BaAg₂SnSe₄ (space group Ama2) / r2SCAN+rVV10 / electron density of states mass 0.20 m_e / effective density of conduction states at 300 K 2.3e+18 per cm³ / distance to the next conduction band 0.84 eV / hole mass 0.93 m_e / hole density of states mass 1.4 m_e / effective density of valence states at 300 K 4.3e+19 per cm³
YRu₂IrC (space group P4/mmm) / r²SCAN / states at the Fermi level per eV per atom of its element (Y 4d) 0.047 / states at the Fermi level per eV per atom of its element (Ru 4d) 0.57 / states at the Fermi level per eV per atom of its element (Ir 5d) 0.32 / states at the Fermi level per eV per atom of its element (C 2p) 0.021
YbCO₃ (space group Pmmn) / HSE06 / computed least direct gap 3.33 eV / computed band gap with spin-orbit coupling 2.68 eV / computed least direct gap with spin-orbit coupling 2.70 eV
Cs3Cd2F7 (space group I4/mmm) / r2SCAN shifted to the HSE06 gap / refractive index at long wavelengths 1.55 / electronic permittivity 2.39 / refractive index at 589 nm 1.56 / birefringence at long wavelengths 0.003 / birefringence at 589 nm 0.003 / Abbe number 74
Sc₂NiAl₄Si₂ (space group I4/mmm) / r²SCAN / computed band gap 0.00 eV
MnPt2Al4 (space group R-3m) / r²SCAN / log moment slope with log volume 0.68 / hydrostatic bulk modulus 150 GPa
BaCaNiF6 (space group P-31c) / r2SCAN+U / quadrupole coupling size (Ca) 2.16 MHz / highest NQR line (Ca) 0.462 MHz / field gradient Vzz (Ni) 0.104 ×10²¹ V/m² / field gradient's asymmetry (Ni) 0.00 / quadrupole coupling size (Ni) 0.409 MHz / highest NQR line (Ni) 0.204 MHz
MgWRh₆ (space group P4/mmm) / r²SCAN / nearest neighbours (Rh–Rh) 2.66 Å / nearest neighbours (W–Rh) 2.68 Å / nearest neighbours (Mg–Rh) 2.72 Å
RuMo₂Se₄ (space group P1) / r²SCAN / electron density of states mass 8.0 m_e / effective density of conduction states at 300 K 5.7e+20 per cm³ / distance to the next conduction band 0.15 eV / hole mass 2.0 m_e / hole density of states mass 3.2 m_e / effective density of valence states at 300 K 1.4e+20 per cm³
TaNb4Zn (space group P4/mmm) / r²SCAN / shear modulus 47.7 GPa / Young's modulus 131 GPa / Poisson ratio 0.37 / density 9.87 g/cm³ / hydrostatic bulk modulus 172 GPa / universal anisotropy index 0.38
C₆H₁₄N₂O₁₀ (space group P-1) / r2SCAN+rVV10 / mean electron effective mass 6.00 electron masses
Hg₄BeSe₅ (space group I-4) / r2SCAN+rVV10 / bulk over shear modulus 3.26 / longitudinal sound speed 3.24 km/s / transverse sound speed 1.51 km/s / mean sound speed 1.70 km/s / Debye temperature 171 K / minimum lattice thermal conductivity 0.40 W/(m K)